Simulation summary

crystal, space group, method, bulk modulus B [GPa], lab value
ZnAl2O4 spinel, Fd-3m, r2SCAN, 213, bulk modulus 201.7 GPa